RuTi [Pm-3m, cubic], vacancy-assisted Li migration, substitutional on the Ru site, paired with V_Ru
functional: r2SCAN
remark: this method missed its lab check; an upper bound
Q at fixed vacancy concentration: 4.19 eV

h-BN [P63/mmc], Al on B's site next to Al on B's site, at the measured lattice, charge +1, spin 1/2, about C2 symmetry, nucleus: B with 3 N at 1.43 to 1.47 Å, 3.89 Å from the atom with the most spin, mean of 2 alike
functional: r2SCAN on HSE06 geometries
¹¹B nuclear quadrupole coupling eQV_zz/h: 3.72 MHz
Voronoi spin population of the atom: 0.005 electrons

amorphous In-Zn oxide (In:Zn = 1:5), H atom (neighbours Zn at 1.63 Å (which has 3 O), Zn at 1.64 Å (3 O); nearest O at 2.41 and 2.53 Å) at interstitial H (charge -1; as H on metal; nearest metals Zn at 1.6 Å, Zn at 1.6 Å, Zn at 2.6 Å, Zn at 2.7 Å and Zn at 2.9 Å)
functional: r2SCAN
remark: such values missed their lab check, which had only other elements; a learned potential made the glass; the structure isn't a minimum in HSE06; usually not the lowest form at this charge; includes a lasting rearrangement of the glass
²H quadrupole coupling constant C_Q: 0.061 MHz
quadrupole asymmetry parameter η: 0.62

InAl3As4 [P-43m], Na on Al's site, an ordered alloy
functional: r2SCAN with HSE06 band edges + a polaron self-interaction correction
remark: not converged with the cell's size; a charge may not be stable
ZPL energy for electron capture by the -1 charge state: 1.17 eV
lattice relaxation energy for electron capture by the -1 charge state: 0.29 eV
mean phonon energy E$_{ph}$ for capture of an electron by the -1 charge state: 26 meV
Huang–Rhys factor (lower bound) for electron capture in the -1 charge state: 11.1
classical nonradiative multiphonon (NMP) barrier for electron capture in charge state -1: 0.67 eV
PL FWHM (300 K, electron capture, initial charge -1): 0.30 eV

disilicon dinitride oxide (Si$_{2}$N$_{2}$O) [Cmc2$_{1}$, orthorhombic], Cr$_\text{Si}$, charge -2, spin 2, about C1 symmetry, nucleus: Si with 1 O at 1.65 Å and 3 N at 1.65 to 1.76 Å, 3.22 Å from the atom with the most spin
functional: r2SCAN on HSE06 geometries
Voronoi spin population of the atom: 0.011 electrons

reaction SiCH3* + H* → CH4* + Si* on Si-terminated tetragonal MoSi2(112) precovered with 14.5 O per nm², simulation cell of 1.24 nm² in the surface plane
functional: RPBE//rev-vdW-DF2
remark: not checked against measurements; the surface itself rearranges; the layer rearranges into a higher form than its reference, and a lower one may exist; the layer has a lower arrangement that the search missed; may include a further rebuilding of the surface
ΔE$_{rxn}$ (species adsorbed separately): -0.32 eV

clean GaAs(110) surface under −1.5% in-plane strain, reaction AsH3(g) → AsH2* + H* (dissociative adsorption; AsH2 goes to the Ga atom and H to the As atom) at two bonded surface atoms (bare Ga and bare As), 1.31 nm² slab cell
functional: RPBE//r2SCAN+rVV10
remark: not checked against measurements
precursor-state adsorption energy before reaction (negative = bound): -0.04 eV
energy of the product relative to the separated reactants: 0.44 eV
reaction energy at the most stable site found, from separated reactants to product: -0.11 eV

3C-SiC [F-43m], B on C's site next to interstitial H, 3C polytype, charge +1, spin 1/2, about C2v symmetry, nucleus: Si with 3 C at 1.87 to 1.88 Å and 1 B at 2.01 Å, 2.01 Å from the atom with the most spin, mean of 2 alike
functional: r2SCAN on HSE06 geometries
remark: probably depends on the cell's size
Voronoi spin population of the atom: 0.035 electrons

iridium dioxide (IrO$_{2}$) [P4$_{2}$/mnm, tetragonal], N at a vacancy trap on the Ir sublattice, N coordinated by 1 O, host O off-site, including the vacancy formation energy, N supplied by NH$_{3}$ with H$_{2}$ given off, μ_Ir of elemental Ir
functional: r2SCAN
remark: not checked against measurements
heat of solution without zero-point correction: 6.16 eV
solution energy E$_{sol}$ including zero-point energy: 5.79 eV

clean Pt(111), C atom (bonded to 3 H and O) of intact adsorbed MeOH, adsorption density 0.94 nm⁻²
functional: PBEsol ΔSCF on r2SCAN+rVV10 geometries
remark: not checked against measurements
core-level C 1s binding-energy shift (relative to C bonded to 3 H and O in gaseous MeOH, after adding the adsorbate-free surface's work function): -1.06 eV

fluorinated rutile SnO$_{2}$(110) slab with 9.3 surface F per nm², reaction Sn* + 4 F* + 2 Hdmae(g) → Sn vacancy + SnF2(dmae)2(g) + 2 HF(g) (dmae = 2-dimethylaminoethoxide) at a top Sn atom (originally bonded to 5 O and 1 F), lateral cell area of 1.29 nm²
functional: HSE06-D3(BJ)//r2SCAN+rVV10
remark: r2SCAN+rVV10 missed its lab check on which materials etch; sensitive to the slab's thickness
overall energy of reaction per atom etched: 4.59 eV

α-In$_{2}$Se$_{3}$-type AlInSeTe$_{2}$ monolayer, atomic planes Te/Al/Se/In/Te from bottom to top, polar form: fourfold metal down, structure: reversed, fourfold metal up, lattice of the polar form
functional: r2SCAN+rVV10
remark: not checked against measurements
ΔE$_{tot}$ w.r.t. the polar polymorph: 298.00 meV per 5-atom cell
electrostatic potential step ΔV (upper minus lower vacuum): 1.321 V

bare (100) surface of MgO, ordered monolayer of the phosphonic acid C12H27O3P (R-PO(OH)2 → RPO3H* + H*, R = dodecyl, H* on a surface anion), Γ = 3.25 molecules nm⁻², 2/cell
functional: rev-vdW-DF2
remark: this kind of calculation missed its lab check; such tilts were far too large
mean tilt angle θ of the tails relative to the surface normal: 54.5 °

amorphous In-Ga-Zn oxide (In:Ga:Zn = 2:1:2), 28 Zn atoms, defect-free, quenched sample 6
functional: r2SCAN
remark: such values missed their lab check; a learned potential made the glass
mean absolute C_Q(⁶⁷Zn) (all sites): 19.0 MHz
mean abs(C_Q) of ⁶⁷Zn (23 sites, Zn–O CN = 4): 18.2 MHz
mean abs(C_Q) of ⁶⁷Zn (5 sites, Zn–O CN = 5): 22.8 MHz

stibnite (antimony sulfide), Bi$_\text{S}$, 4c site, 3-fold coordinated by antimony, average site–Sb distance 2.75 Å
functional: G0W0 from r2SCAN + r2SCAN+rVV10 relaxation energies
remark: spin-orbit coupling matters here, and is left out; not converged with the cell's size; not checked against measurements
(3+/5+) transition level above the valence band: 0.43 eV

P21/c Hf$_{0.5}$Zr$_{0.5}$O$_{2}$ co-doped with 3.12% La on the cation sublattice and 1.56% H on the anion sublattice, fully relaxed Zr$_{16}$Hf$_{15}$LaO$_{63}$H supercell, one special quasi-random structure
functional: PBEsol
remark: not checked against measurements
orientationally averaged ε$_{∞}$: 5.14